Q: What does transition-state theory on RPBE//r²SCAN+rVV10 give for the ligand transfer F* + Al(CH3)3 → CH3* + AlF(CH3)2, which hands CH3 to a top Si atom (originally bonded to 3 O and 1 F) on amorphous SiO2 with 4.1 F per nm² (1.45 nm² cell) (remark: r2SCAN+rVV10 missed its lab check on barriers; one patch of a glass that a learned potential made)?
A: The base-10 logarithm of the forward rate per unoccupied site in s⁻¹, from the gas at 1 Torr, 150 °C is -15.4, the base-10 logarithm of the forward rate per unoccupied site in s⁻¹, from the gas at 1 Torr, 250 °C is -12.7 and the base-10 logarithm of the forward rate per unoccupied site in s⁻¹, from the gas at 1 Torr, 350 °C is -10.8.

Task: estimate the transition-state theory on HSE06-D3(BJ)//r²SCAN+rVV10 result for the etch step (*Si)2(*SiF)Si• + NF3(g) → (*Si)2(*SiF)SiF + NF2(g) (the dangling bond taking F from NF3) on Si(100)(2×1) with two F atoms per dimer (one on each Si) (simulation cell of 1.18 nm²) (remark: this method missed its lab check on barriers; semilocal DFT tends to lower or remove radicals' barriers).
Answer: log10 of the forward rate per vacant site (s⁻¹) from the gas at a reactant partial pressure of 1 Torr and 25 °C -0.6, log10 of the forward rate per vacant site (s⁻¹) from the gas at a reactant partial pressure of 1 Torr and 250 °C 1.0, log10 of the forward rate per vacant site (s⁻¹) from the gas at a reactant partial pressure of 1 Torr and 600 °C 2.0 and log10 of the rate constant in s⁻¹ for reaction from the adsorbed state at 25 °C 8.4